Formula & System & Method & Remark & Result \\
\hline
outward diffusion of C at the Pd(111) surface & 1.7 C atoms/nm², from its most stable site 2.15 to 4.3 Å deep to that up to 2.15 Å deep & rev-vdW-DF2 + harmonic transition-state theory & - & log₁₀[k(200 °C)/s⁻¹] -2.7; log₁₀[k(300 °C)/s⁻¹] 0.0; log₁₀[k(400 °C)/s⁻¹] 1.9 \\
the reaction 5 NbF5(g) + 37/4 SiHCl3(g) + 37/4 H2(g) → Nb5Si3(s) + 25/4 SiF4(g) + 111/4 HCl(g) & - & ωB97M-V with measured sublimation enthalpies and rev-vdW-DF2's formation energy of the solid & this method missed its lab check & 298 K reaction enthalpy 2.21 eV \\
clean NiAl(110) & surface Al atom (bonded to 6 Ni and 4 Al, and to O of the adsorbate; 0.1 Å above the adsorbate-free surface's top heavy atom; one of 2 alike) beside adsorbed atomic O, adsorbed at an areal density of 1.08/nm² & r2SCAN ΔSCF on r2SCAN+rVV10 geometries & its lab check passed, but had no case like this; its calibration, in a metal, may not carry over & Al 2p3/2 XPS peak position on a Fermi-referenced binding-energy scale calibrated with one measured line 72.74 eV \\
isolated neutral B–W atom pair & vs. E_cm, classical scattering on the repulsive part of V(r), lowest state found & scalar-relativistic r2SCAN & not checked against measurements & σ_MT(E = 100 eV) 2.50 Å²; σ_MT(E = 300 eV) 1.47 Å²; σ_MT(E = 1000 eV) 0.710 Å²; σ_MT(E = 3000 eV) 0.324 Å² \\
adsorbate-free Ir(111) & surface Ir atom (bonded to H and 9 Ir; level with the adsorbate-free surface's top heavy atom) beside the adsorbed product of the step Me* → CH2* + H* (earlier: Me is adsorbed alone), adsorbed at an areal density of 0.98/nm² & PBEsol ΔSCF on r2SCAN+rVV10 geometries & the product may have lower forms & Ir 4f7/2 XPS peak position on a Fermi-referenced binding-energy scale calibrated with one measured line 60.37 eV; XPS chemical shift of Ir 4f7/2 from the substrate component -0.43 eV \\
gaseous octamethylcyclotetrasiloxane (OMCTS) & C atom (bonded to 3 H and Si; one of 8 alike), isolated molecular species & RPBE ΔSCF on r2SCAN+rVV10 geometries & - & C 1s photoelectron peak position on a vacuum-referenced binding-energy scale calibrated with one experimental line 289.73 eV; shift in C 1s core ionisation energy relative to carbon attached to 4 H in CH4 gas -1.11 eV \\
pristine Mo(110) surface & reaction F* + BF2* → BF3 (ligand's removal by a reducing agent's fragment; following BF3 → BF2* + F*; the grafted B is bonded to two Mo of the surface), 1.12 nm² supercell & RPBE//r2SCAN+rVV10 & not checked against measurements & activation energy barrier (E_a) 0.37 eV; E_b,rev referenced to the adsorbed products 0.39 eV \\
amorphous indium gallium zinc oxide with an atomic ratio of In:Ga:Zn = 1:3:6 & Ga atom (with a share of the trapped electrons; neighbours O at 1.87, 1.91 and 1.96 Å; nearest metal In at 2.73 Å; 4.15 Å from the defect) at interstitial H (charge -1; as a hydroxyl; nearest metals Ga at 2.4 Å, Zn at 2.6 Å, In at 2.7 Å, In at 2.7 Å and Zn at 3.0 Å) & r2SCAN & a learned potential made the glass; metals trap two of the electrons, and in HSE06 such forms are almost never as stable as charge +1 & additional s electron count in the atom's sphere compared with its defect-free value 0.10 \\
decomposition of chemisorbed or physisorbed ScCl3 to surface-bound ScCl2 and Cl on Al/Sc-terminated Al3Sc(111) & - & rev-vdW-DF2 & this method puts whole depositions too far uphill & ΔE_rxn (species adsorbed separately) 0.65 eV \\
gas-phase dissociative ionization e⁻ + Si(vinyl)F2 → Si(vinyl)F⁺ + F + 2 e⁻ & - & r2SCAN-D4//ωB97X-D3(BJ) & not checked against measurements & E_th (thermochemical, 0 K) 13.77 eV \\
an isolated pair of neutral Ge and In atoms & lowest electronic state found, relative to the separate atoms & scalar-relativistic ωB97M-V & not checked against measurements & interaction energy at a separation of 1.4 Å 28.60 eV; interaction energy at a separation of 1.5 Å 18.43 eV; interaction energy at a separation of 1.6 Å 11.74 eV; interaction energy at a separation of 1.8 Å 4.272 eV; interaction energy at a separation of 2 Å 0.892 eV; interaction energy at a separation of 2.2 Å -0.960 eV \\
amorphous indium gallium zinc oxide with an atomic ratio of In:Ga:Zn = 2:1:1 & O atom (bonded to 2 In and 2 Zn; 2.76 Å from the defect) at an O vacancy (charge +2; the missing O was bonded to 2 In, 1 Ga and 1 Zn; nearest metals Zn at 2.2 Å, Ga at 2.4 Å, In at 2.4 Å, In at 2.6 Å and Zn at 3.5 Å) & LAK on r2SCAN geometries & such values missed their lab check; a learned potential made the glass & ¹⁷O QCC (C_Q) 1.56 MHz \\